α-quartz SiO2(10-10) with 7.6 vicinal silanols per nm², etch step (*O)2Si(OH)2 + H2O(g) → (*O)Si(OH)3 + *OH (H2O breaking the Si-O back bond, with a neighbouring group of the surface as the proton's relay; once the site has reacted with 1 H2O), 1.31 nm² cell by HSE06-D3(BJ)//r2SCAN+rVV10 (remark: r2SCAN+rVV10 missed its lab check on barriers; a higher saddle may lie on the way) → activation barrier relative to the adsorbed reactants 1.79 eV, ETS (relative to separated reactants) 1.14 eV, reverse activation barrier 1.05 eV